When PS (C2/c) (at 2 GPa) is calculated with r²SCAN+D3(BJ) (remark: without LO-TO splitting), the top zone-centre optical mode is 476 cm-1.
When Cd5Hg3Se4Te4 (R3m) is calculated with Stillinger-Weber (force field) (remark: without LO-TO splitting), the top zone-centre optical mode is 241 cm-1.
When TiMnRhSi (F-43m) is calculated with PBEsol (remark: without LO-TO splitting), the top zone-centre optical mode is 310 cm-1.
When cesium potassium telluride (CsKTe) (R$\bar{3}$m) is calculated with r2SCAN (remark: without LO-TO splitting), the top zone-centre optical mode is 115 cm-1.
When ordered Hf$_{0.5}$Zr$_{1.5}$Zn (P4mm) is calculated with PET-OMat-S (machine-learned potential) (remark: without LO-TO splitting), the top zone-centre optical mode is 187 cm-1.
We ran SevenNet-0 (machine-learned potential) on β-MoGe2 (I4/mmm) (+1.6% uniaxial strain along [001], other dimensions held) (remark: without LO-TO splitting) and found that its top zone-centre optical mode is 205 cm-1.
When palladium nickel silicide (PdNiSi$_2$) (Cm) is calculated with PBEsol (remark: without LO-TO splitting), the top zone-centre optical mode is 371 cm-1.
When ScGeNO$_2$ (Imma) is calculated with r2SCAN (remark: without LO-TO splitting), the top zone-centre optical mode is 779 cm-1.
We ran HSE06 on Si5C (P3m1) (at 4 GPa) (remark: without LO-TO splitting) and found that its top zone-centre optical mode is 775 cm-1.
When intermetallic TaSc$_2$Ru$_3$ (P4/mmm) (on the lattice of TaTi2Ru3) is calculated with PET-MAD-S 1.6 (machine-learned potential) (remark: without LO-TO splitting), the top zone-centre optical mode is 340 cm-1.
When intermetallic Ir$_2$MnGa (P4/mmm) (on the lattice of Ir2ZnGa) is calculated with MACE-MPA-0 (machine-learned potential) (remark: without LO-TO splitting), the top zone-centre optical mode is 264 cm-1.
When Li$_2$HgGeS$_2$Se$_2$ (C2) is calculated with PBEsol (remark: without LO-TO splitting), the top zone-centre optical mode is 398 cm-1.